Computed values

PBEsol + harmonic transition-state theory on rescaled r²SCAN geometries and vibrations predicts that an extra N atom in amorphous Ta50N32O18 (mean over cells, no tunneling) (remark: not checked against measurements; a site's energy may be too low, if the glass itself settled; a most stable site has a host atom moved to another place, and a lower one may have been missed; a cell of the glass isn't fully settled; the settled glass's own saddles weren't calculated, which makes the barrier unsure; an unconverged hop may be higher; exchange with the host's own atoms wasn't searched, and may be easier; for H in metallic glasses such barriers are mostly above the measured ones; a learned potential made the glass; may be off by several orders of magnitude) has a log10 of the diffusivity in m²/s (25 °C) of -48.4, a log10 of the diffusivity in m²/s (100 °C) of -40.0 and a log10 of the diffusivity in m²/s (400 °C) of -25.1.